Simulation summary

Compound	System	Theory	Remark	Result
HfO2 on Ga-terminated GaAs(001)	mean line of the regular Ga atoms inside the GaAs in a stack	r²SCAN ΔSCF on HSE06 geometries	one small model of the interface	Ga 2p binding-energy shift from gaseous GaCl3, with the solid referenced to the VBM of GaAs and the gas to the vacuum level -9.38 eV
In0.5Ga0.5P coherently grown on (001)-oriented GaAs	mean line of the regular Ga atoms inside the GaAs in a stack	PBEsol ΔSCF on HSE06 geometries	one small model of the interface; the alloy is an ordered stand-in	Ga 2p binding-energy shift from gaseous GaCl3, with the solid referenced to the VBM of GaAs and the gas to the vacuum level -9.14 eV
In0.5Ga0.5As(110)–Al2O3 interface structure	mean line of the regular Ga atoms inside the In0.5Ga0.5As in a stack	HSE06 ΔSCF	one small model of the interface; the alloy is an ordered stand-in	Ga 2p binding-energy shift from gaseous GaCl3, with the solid referenced to the VBM of In0.5Ga0.5As and the gas to the vacuum level -9.52 eV
Al0.5Ga0.5N coherently grown on (0001)-oriented GaN	mean line of the regular Ga atoms inside the GaN in a stack	PBEsol ΔSCF on HSE06 geometries	one small model of the interface; the alloy is an ordered stand-in	Ga 2p binding-energy shift from gaseous GaCl3, with the solid referenced to the VBM of GaN and the gas to the vacuum level -10.23 eV